PBEsol on r2SCAN+rVV10 geometries run on free-standing ZrO₂ slab (parent phase: monoclinic P21/c, orientation: (1̄11), cation layers: 6), with 2 H2O taken up on each face, doped with 1 Sr for Zr and 1 O vacancy per 44 Å² cell, dopants in the middle layers (remark: not checked against measurements; sensitive to the arrangement of H) finished: vacuum-level step change abs(ΔE_vac(doped) − ΔE_vac(undoped)) = 0.04 eV